Computed values

- monoclinic As4 Co3 Ni3 P2 [Cm], point defect Co$_{P}^{0}$ (next to 3 Co and 2 Ni), 24-atom cell, μ$_{i}$ = μ$_{i}$(pure element): MACE-MPA-0 (machine-learned potential) E$_{f}$ 1.85 eV
- orthorhombic As5 In6 P1 [C222], point defect V$_{As}^{0}$ (site 3 of 3), 24-atom cell, μ$_{i}$ = μ$_{i}$(pure element): LDA (remark: doubtful) E$_{f}$ 2.49 eV
- dhcp Al, point defect Al$_{i}^{0}$, 36-atom cell, μ$_{i}$ = μ$_{i}$(pure element): r2SCAN (remark: doubtful) E$_{f}$ 3.79 eV
- tetragonal Ge2 N4 Si1 [I-42d], point defect Li$_{i}^{0}$, 28-atom cell, μ$_{i}$ = μ$_{i}$(pure element): MACE-MPA-0 (machine-learned potential) E$_{f}$ 1.05 eV
- Hf1 S8 Ta1 Zr2, point defect V$_{Zr}^{0}$ (site 1 of 2) in a sheet, 24-atom cell, μ$_{i}$ = μ$_{i}$(pure element): PET-MAD-S 1.6 (machine-learned potential) E$_{f}$ 7.57 eV
- rhombohedral Pd1 Ru1 Si4 [R-3m], point defect Pd$_{Ru}^{0}$, 24-atom cell, μ$_{i}$ = μ$_{i}$(pure element): PBEsol (remark: doubtful) E$_{f}$ -0.16 eV
- trigonal Ga2 H2 Sr1 [P-3m1], point defect H$_{i}^{0}$, 30-atom cell, μ$_{i}$ = μ$_{i}$(pure element): r²SCAN+D4 (remark: doubtful: it includes the strain energy of another functional's geometry) E$_{f}$ 1.10 eV
- B1 YS, point defect N$_{i}^{0}$, supercell of 32 atoms, under yttrium-rich conditions: PET-OMat-S (machine-learned potential) E$_{f}$ -0.49 eV
- orthorhombic Co5 Fe6 Ni1 [Pmmm], point defect V$_{Co}^{0}$ (site 1 of 3), 24-atom cell, μ$_{i}$ = μ$_{i}$(pure element): PET-OMat-S (machine-learned potential) E$_{f}$ 1.51 eV
- hexagonal Ga2 In1 N3 [P6$_{3}$mc], point defect V$_{In}^{0}$, 36-atom cell, μ$_{i}$ = μ$_{i}$(pure element): MACE-MPA-0+D3(BJ) (machine-learned potential) E$_{f}$ 5.29 eV
- alpha-Ge$_{3}$N$_{4}$, point defect V$_{N}^{0}$ (site 3 of 4), supercell of 28 atoms, under germanium-rich conditions: PET-OMat-S (machine-learned potential) E$_{f}$ 2.29 eV
- tetragonal As1 Ca1 Fe2 P1 [I4mm], point defect V$_{P}^{0}$, 25-atom cell, μ$_{i}$ = μ$_{i}$(pure element): LDA (remark: doubtful: it includes the strain energy of another functional's geometry) E$_{f}$ 4.67 eV
- rhombohedral ordered ScGa$_{0.5}$Al$_{0.5}$O$_{3}$ [R3], point defect V$_{Sc}^{0}$ (site 1 of 2), 40-atom cell, μ$_{i}$ = μ$_{i}$(pure element): PBEsol E$_{f}$ 12.93 eV
- rhombohedral ordered Mg$_{0.5}$Zn$_{0.5}$SnO$_{3}$ [R3], point defect Zn$_{i}^{0}$, 40-atom cell, μ$_{i}$ = μ$_{i}$(pure element): WC (remark: doubtful: it includes the strain energy of another functional's geometry) E$_{f}$ 3.01 eV
- trigonal ordered Mg$_{0.25}$Cd$_{0.25}$Zn$_{0.5}$S [P3m1], point defect Zn$_{Cd}^{0}$, 32-atom cell, μ$_{i}$ = μ$_{i}$(pure element): MACE-MPA-0 (machine-learned potential) E$_{f}$ -0.41 eV
- orthorhombic C1 Si1 [Imm2], point defect C$_{Si}^{0}$, biaxially strained by +2.25% in the (110) plane, supercell of 32 atoms, silicon-rich: WC (remark: doubtful: it includes the strain energy of another functional's geometry) E$_{f}$ 4.38 eV
- Mo1 S4 Se2 W2, point defect V$_{S}^{0}$ (site 2 of 4) in a sheet, 27-atom cell, μ$_{i}$ = μ$_{i}$(pure element): PBE (remark: doubtful: it includes the strain energy of another functional's geometry) E$_{f}$ 2.79 eV
- fcc Ni, point defect Ni$_{i}^{0}$, 27-atom cell, μ$_{i}$ = μ$_{i}$(pure element): MEAM (force field) E$_{f}$ 7.14 eV
- trigonal Cl5 I1 Mg3 [P31m], point defect Cl$_{i}^{0}$, 27-atom cell, μ$_{i}$ = μ$_{i}$(pure element): PET-OMat-S+D3(BJ) (machine-learned potential) E$_{f}$ 1.17 eV
- hexagonal Nb1 Se4 W1 [P-6m2], point defect V$_{W}^{0}$, 24-atom cell, μ$_{i}$ = μ$_{i}$(pure element): r2SCAN (remark: doubtful: it includes the strain energy of another functional's geometry) E$_{f}$ 4.75 eV
- Sb3 Sc1 Se2 Te4, point defect V$_{Sb}^{0}$ (site 3 of 3) in a sheet, 20-atom cell, μ$_{i}$ = μ$_{i}$(pure element): PBEsol (remark: doubtful: it includes the strain energy of another functional's geometry) E$_{f}$ 1.58 eV
- monoclinic Pd1 S1 Se1 [P2$_{1}$/c], point defect H$_{i}^{0}$, 24-atom cell, μ$_{i}$ = μ$_{i}$(pure element): r2SCAN (remark: doubtful: it includes the strain energy of another functional's geometry) E$_{f}$ 0.59 eV
- orthorhombic Al1 As1 P1 Sc1 [Pmn2$_{1}$], point defect Al$_{i}^{0}$, 32-atom cell, μ$_{i}$ = μ$_{i}$(pure element): LDA (remark: doubtful: it includes the strain energy of another functional's geometry) E$_{f}$ -0.12 eV
- monoclinic Ge1 O6 Si2 [C2], point defect Li$_{i}^{0}$, 36-atom cell, μ$_{i}$ = μ$_{i}$(pure element): r2SCAN E$_{f}$ 0.32 eV